Simulation summary

With PET-OMat-S (machine-learned potential), we obtain for monoclinic NiCoRu$_6$Si$_4$ (space group Pm, #6) a lowest q = 0 optical phonon frequency ν$_{opt}$ (minus sign if imaginary) of 118.7 cm⁻¹.
Calculations on orthorhombic zirconia (space group Pca2$_1$, #29) (under biaxial strain of +1% in the (001) plane) with PET-OMAD-S (machine-learned potential) yield a lowest q = 0 optical phonon frequency ν$_{opt}$ (minus sign if imaginary) of 111.5 cm⁻¹.
Calculations on cubic perovskite potassium tin iodide (space group Pm$\bar{3}$m, #221) (under an applied pressure of 8 GPa) with PET-MAD-S 1.6 (machine-learned potential) yield a lowest q = 0 optical phonon frequency ν$_{opt}$ (minus sign if imaginary) of 13.58 cm⁻¹.
Calculations on cubic TiSnBa$_2$O$_6$ (space group Fm$\bar{3}$m, #225) (under biaxial strain of -2% in the (001) plane) with PET-OMat-S+D3(BJ) (machine-learned potential) yield a lowest q = 0 optical phonon frequency ν$_{opt}$ (minus sign if imaginary) of 108.3 cm⁻¹.
Calculations on monoclinic PdPtGe$_2$ (space group P2$_1$/m, #11) with PET-OMat-S (machine-learned potential) yield a lowest q = 0 optical phonon frequency ν$_{opt}$ (minus sign if imaginary) of 60.21 cm⁻¹.
With PET-OMat-S (machine-learned potential), we obtain for Ti2AlN3 (space group C2/m) a lowest q = 0 optical phonon frequency ν$_{opt}$ (minus sign if imaginary) of 197.0 cm⁻¹.
Calculations on tetragonal Cd$_2$Mn$_6$CN (space group P4/mmm, #123) with PET-OMat-S (machine-learned potential) yield a lowest q = 0 optical phonon frequency ν$_{opt}$ (minus sign if imaginary) of 99.56 cm⁻¹.
With GFN1-xTB (tight binding), we obtain for cubic ordered Al$_{0.75}$In$_{0.25}$P (space group P$\bar{4}$3m, #215) ((001) biaxial strain, ε$_∥$ = +1%, ε$_⊥$ = 0) a lowest q = 0 optical phonon frequency ν$_{opt}$ (minus sign if imaginary) of 82.33 cm⁻¹.
With r²SCAN+rVV10, we obtain for rhombohedral Au$_3$AgO$_2$ (space group R$\bar{3}$m, #166) a lowest q = 0 optical phonon frequency ν$_{opt}$ (minus sign if imaginary) of 52.32 cm⁻¹.
With SevenNet-l3i5 (machine-learned potential), we obtain for monoclinic MnCrB$_8$ (space group P2/m, #10) a lowest q = 0 optical phonon frequency ν$_{opt}$ (minus sign if imaginary) of 207.6 cm⁻¹.
Calculations on orthorhombic ordered Sn$_{0.5}$Si$_{0.25}$Ge$_{0.25}$S$_2$ (space group Pmmm, #47) with MACE-MPA-0 (machine-learned potential) yield a lowest q = 0 optical phonon frequency ν$_{opt}$ (minus sign if imaginary) of -169.9 cm⁻¹.
Calculations on WCo2Al (space group P4/mmm) with GGA-PBE yield a lowest q = 0 optical phonon frequency ν$_{opt}$ (minus sign if imaginary) of 150.6 cm⁻¹.
Calculations on delafossite AgAlO2 (space group R-3m) (-3.6% uniaxial strain along [0001]) with GGA-PBE yield a lowest q = 0 optical phonon frequency ν$_{opt}$ (minus sign if imaginary) of 86.79 cm⁻¹.
With PET-OMat-S (machine-learned potential), we obtain for CdHgSeTe (space group R3m) a lowest q = 0 optical phonon frequency ν$_{opt}$ (minus sign if imaginary) of 27.70 cm⁻¹.
With PET-MAD-S 1.6+D3(BJ) (machine-learned potential), we obtain for trigonal ordered GeS$_{1.75}$Se$_{0.25}$ (space group P3m1, #156) a lowest q = 0 optical phonon frequency ν$_{opt}$ (minus sign if imaginary) of 20.40 cm⁻¹.
Calculations on InGa3AlP5 (space group R3m) (+0.75% biaxial strain in the (0001) plane) with r²SCAN yield a lowest q = 0 optical phonon frequency ν$_{opt}$ (minus sign if imaginary) of 50.14 cm⁻¹, an orientationally averaged electronic relative permittivity ε$_r$,∞ of 9.052 and a direction-averaged n(0) of 3.009.
Calculations on tetragonal YScN$_2$ (space group P4/mmm, #123) with WC yield a lowest q = 0 optical phonon frequency ν$_{opt}$ (minus sign if imaginary) of -129.9 cm⁻¹.
Calculations on Mn2InB2 (space group Cmmm) with PET-OMat-S (machine-learned potential) yield a lowest q = 0 optical phonon frequency ν$_{opt}$ (minus sign if imaginary) of 94.25 cm⁻¹.
Calculations on tetragonal GaScMgC$_2$ (space group P$\bar{4}$m2, #115) with GGA-PBE yield a lowest q = 0 optical phonon frequency ν$_{opt}$ (minus sign if imaginary) of -89.07 cm⁻¹.
With PET-MAD-S 1.6 (machine-learned potential), we obtain for tetragonal magnesium tungstate (space group I4$_1$/amd, #141) a lowest q = 0 optical phonon frequency ν$_{opt}$ (minus sign if imaginary) of -44.46 cm⁻¹.
Calculations on PtS (space group P42/mmc) (+2% biaxial strain in the (001) plane) with GGA-PBEsol yield a lowest q = 0 optical phonon frequency ν$_{opt}$ (minus sign if imaginary) of 106.7 cm⁻¹.
Calculations on zinc-blende AlP (space group F-43m) (+3.38% shear strain between [110] and [001]) with r²SCAN yield a lowest q = 0 optical phonon frequency ν$_{opt}$ (minus sign if imaginary) of 433.9 cm⁻¹.
Calculations on WCoCu (space group P3112) with EAM (force field) yield a lowest q = 0 optical phonon frequency ν$_{opt}$ (minus sign if imaginary) of 58.91 cm⁻¹.
Calculations on cubic Ti$_4$CN$_3$ (space group Pm$\bar{3}$m, #221) (under an applied pressure of 7.5 GPa) with PET-MAD-S 1.6 (machine-learned potential) yield a lowest q = 0 optical phonon frequency ν$_{opt}$ (minus sign if imaginary) of 221.2 cm⁻¹.
With MACE-MPA-0 (machine-learned potential), we obtain for cubic MnLi$_6$Cl$_8$ (space group Fm$\bar{3}$m, #225) a lowest q = 0 optical phonon frequency ν$_{opt}$ (minus sign if imaginary) of 96.97 cm⁻¹.
Calculations on trigonal ordered Hg$_{0.5}$Zn$_{0.5}$S (space group P3m1, #156) (+1.6% axial strain along [0001] at fixed cross-section) with PET-MAD-S 1.6 (machine-learned potential) yield a lowest q = 0 optical phonon frequency ν$_{opt}$ (minus sign if imaginary) of 39.53 cm⁻¹.
Calculations on trigonal ordered Si$_{0.5}$Ge$_{0.5}$ (space group P3m1, #156) (+1.5% axial strain along [0001] at fixed cross-section) with PET-OMat-S (machine-learned potential) yield a lowest q = 0 optical phonon frequency ν$_{opt}$ (minus sign if imaginary) of 47.41 cm⁻¹.
Calculations on cubic RbCdF3 (space group Pm-3m) with PET-MAD-S 1.6 (machine-learned potential) yield a lowest q = 0 optical phonon frequency ν$_{opt}$ (minus sign if imaginary) of 66.68 cm⁻¹.
With SevenNet-l3i5 (machine-learned potential), we obtain for InAl2Sb3 (space group P3m1) (+1% uniaxial strain along [0001], other dimensions held) a lowest q = 0 optical phonon frequency ν$_{opt}$ (minus sign if imaginary) of 32.63 cm⁻¹.
Calculations on monoclinic PtSnS$_4$ (space group P2/m, #10) (under an applied pressure of 1 GPa) with PET-OMat-S+D3(BJ) (machine-learned potential) yield a lowest q = 0 optical phonon frequency ν$_{opt}$ (minus sign if imaginary) of 103.4 cm⁻¹.
Calculations on alpha-SnSe (space group Pnma) with LDA yield a lowest q = 0 optical phonon frequency ν$_{opt}$ (minus sign if imaginary) of 33.51 cm⁻¹.
With CHGNet 0.3.0 (machine-learned potential), we obtain for CuAu-I ordered InGaAs2 (space group P-4m2) a lowest q = 0 optical phonon frequency ν$_{opt}$ (minus sign if imaginary) of 48.63 cm⁻¹.